Calculated properties

Q: What does DFT (r2SCAN) give for the Mg_Mo + N_i defect complex in Mo (Im-3m) (2.25 Å pair in a 108-site cell, 4 host atoms common to both first shells, N–Mo coordination number 5)?
A: The change in relaxation volume upon pair formation is 0.2 Å^3, the largest displacement among the host lattice atoms is 0.35 angstrom, the Bader charge on Mg is 1.53 e, the closest Mg-Mo contact is 2.80 angstrom, the off-center displacement of Mg is 0.06 angstrom and the Bader charge on N is -1.56 e.